FeB2O4 in P-1 by r²SCAN+U => shear modulus 88 GPa, Young's modulus E 226 GPa
CsGdZnO3 in Cmcm by r²SCAN => shear modulus 26 GPa, Young's modulus E 66 GPa
Ca5Au2 in C2/c by r²SCAN => shear modulus 12 GPa, Young's modulus E 32 GPa
BaCaBr4 in P2/c by r²SCAN+rVV10 => shear modulus 11 GPa, Young's modulus E 28 GPa
CdGaSbS in Pmn21 by r²SCAN+rVV10 => shear modulus 25 GPa, Young's modulus E 65 GPa
CaSeO4 in I41/a by r²SCAN => shear modulus 43 GPa, Young's modulus E 111 GPa
Cd2PCl2 in P21/c by r²SCAN+rVV10 => shear modulus 19 GPa, Young's modulus E 49 GPa
double perovskite barium indium tantalate by r²SCAN+rVV10 => shear modulus 92 GPa, Young's modulus E 233 GPa